First-principles data

- NaInCl3 (P21), (001) surface: r²SCAN surface energy γ 0.14 J/m2
- Bi2Tl3K3 (#63), (011) surface plane: r²SCAN surface energy γ 0.17 J/m2
- ZnBeO2 (I-42d), (103) surface: r²SCAN surface energy γ 1.60 J/m2
- Sc5GeSe5 (#12), (001) surface plane: r²SCAN surface energy γ 0.72 J/m2
- In2SiTe (#122), (211) surface plane: r²SCAN+rVV10 surface energy γ 0.67 J/m2
- Ti3SnO8 (P2), (10-1) surface: r²SCAN surface energy γ 1.36 J/m2
- GaTi2Si3 (#38), (104) surface plane: r²SCAN surface energy γ 1.79 J/m2
- CrMgLuS4 (#74), (110) surface plane: r²SCAN (remark: may be polar) surface energy γ 0.77 J/m2
- Zr2RhCu (Fm-3m), (111) surface: r²SCAN+rVV10 surface energy γ 2.01 J/m2
- Nb3InO9 (#26), (100) surface plane: r²SCAN (remark: perhaps lowered by a distortion) surface energy γ 0.84 J/m2
- Al3MnTa2 (#166), (10-11) surface plane: r²SCAN surface energy γ 2.14 J/m2
- CaAl2S4 (calcium thioaluminate) (#70), (011) surface plane: r²SCAN surface energy γ 0.47 J/m2
- CoFe7 (#229), (310) surface plane: r²SCAN surface energy γ 2.59 J/m2
- ScY3S6 (#58), (100) surface plane: r²SCAN (remark: may be polar) surface energy γ 0.79 J/m2
- thortveitite-type dicalcium diarsenate, (11-1) surface plane: r²SCAN (remark: perhaps lowered by a distortion) surface energy γ 0.75 J/m2
- Cd4OS3 (#215), (110) surface plane: r²SCAN surface energy γ 0.46 J/m2
- Ni3Y2Si5 (#72), (101) surface plane, non-spin-polarized: r²SCAN surface energy γ 1.48 J/m2
- Tm5Rh4Ge10 (P4/mbm), (310) surface: r²SCAN surface energy γ 1.39 J/m2
- Cs2S2 (Immm), (101) surface: r²SCAN surface energy γ 0.17 J/m2
- In2Zn5S8 (#3), (120) surface plane: r²SCAN (remark: may be polar) surface energy γ 0.60 J/m2
- In3Se4 (#227), (210) surface plane: r²SCAN+rVV10 surface energy γ 0.37 J/m2
- AlKTe2 (#140), (110) surface plane: r²SCAN+rVV10 surface energy γ 0.30 J/m2
- La3AsO (#221), (211) surface plane: r²SCAN+rVV10 (remark: perhaps lowered by a distortion) surface energy γ 0.82 J/m2
- chalcopyrite zinc germanium diphosphide, (100) surface plane: r²SCAN surface energy γ 0.98 J/m2